Simulation summary

## ZnAgCa<sub>2</sub>(103) surface (No. 123)
r2SCAN+rVV10 results
remark: perhaps lowered by a distortion
specific surface energy: 0.91 J/m²

## UTaC2 (I41/amd), (001) surface
r2SCAN+rVV10 results
WF: 2.81 eV

## Cu16GeSi7Se16S8 (Pm)
r2SCANh results
enthalpy of formation: -0.44 eV atom⁻¹

## Pd<sub>2</sub>BaS<sub>4</sub>(001) surface (No. 11)
r2SCAN meta-GGA results
specific surface energy: 0.61 J/m²

## V<sub>2</sub>MgO<sub>5</sub> (No. 63)
r2SCAN+rVV10 results
volumetric mass density: 3.43 g cm⁻³
energy relative to the most stable decomposition products: 54 meV per atom
atomization energy per atom: 6.00 eV atom⁻¹

## Ag<sub>3</sub>AsS<sub>4</sub> (silver thioarsenate) (No. 31)
r2SCAN+rVV10 results
surface energy weighted by Wulff facet area fractions: 0.346 J/m²
formation energy at a particle size of 5 nm: -0.069 eV atom⁻¹

## BiAg<sub>2</sub>CsS<sub>3</sub> (No. 14)
HSE06 hybrid DFT results
computed bandgap: 1.74 eV

## GaYBa<sub>2</sub>Te<sub>5</sub> (No. 36)
r2SCAN+rVV10 results
volumetric mass density: 5.58 g cm⁻³
energy relative to the most stable decomposition products: 0 meV per atom
atomization energy per atom: 4.26 eV atom⁻¹

## W<sub>2</sub>Zn<sub>2</sub>Li<sub>2</sub>O<sub>9</sub> (No. 165)
r2SCAN meta-GGA results
volumetric mass density: 6.73 g cm⁻³
energy relative to the most stable decomposition products: 30 meV per atom
atomization energy per atom: 5.33 eV atom⁻¹

## Ga<sub>3</sub>CoZr<sub>3</sub> (No. 63)
r2SCAN meta-GGA results
enthalpy of formation: -0.57 eV atom⁻¹

## Cu<sub>2</sub>SiTe<sub>2</sub>Se (No. 36)
HSE06 hybrid DFT results
computed bandgap: 1.01 eV

## GaAuZn<sub>2</sub>O<sub>4</sub> (No. 121)
HSE06 hybrid DFT results
computed bandgap: 0.59 eV

## Rh<sub>2</sub>CeGeSi(001) surface (No. 107)
r2SCAN meta-GGA results
specific surface energy: 1.31 J/m²

## SrSm2FeS5 (I4/mcm)
r2SCAN meta-GGA results
enthalpy of formation: -1.95 eV atom⁻¹

## Sn<sub>2</sub>AgAs<sub>3</sub>(010) surface (No. 9)
RPBE results
remark: relaxed again to a volume 9% larger than its try's
CO adsorption energy (RPBE): 0.00 eV
COOH adsorption energy (RPBE): -0.29 eV
E<sub>ads</sub>(CO) − E<sub>ads</sub>(COOH) (RPBE): 0.29 eV

## SnZrO<sub>4</sub>(100) surface (No. 65)
r2SCAN meta-GGA results
semi-local DFT electron affinity (EA): 4.89 eV
ionisation energy I at the semilocal level: 7.72 eV